Crystal  Case  Theory  Remark  Base-10 logarithm of the unimolecular rate constant from the adsorbed state in s⁻¹ at 250 °C
a-SiO2 (4.1 OH/nm²)  reaction O-[C4H12NSi]* + MoCp2H2 → O-MoH(C5H5)2* + [C4H12NSi]H (MoCp2H2 = bis(cyclopentadienyl)dihydridomolybdenum) at a full inhibitor layer of bis(dimethylamino)dimethylsilane (bound by SiMe2(NMe2)2 + H* → SiC4H12N* + C2H7N; 2.1 per nm²), at a gas pressure of 10 Pa, in a 1.45 nm² simulation cell  transition-state theory on ωB97M-V//r2SCAN+rVV10  not checked against measurements; from a constrained structure, not a true saddle; one patch of a glass that a learned potential made; the slab has a lower form; with estimated vibrations  -25.1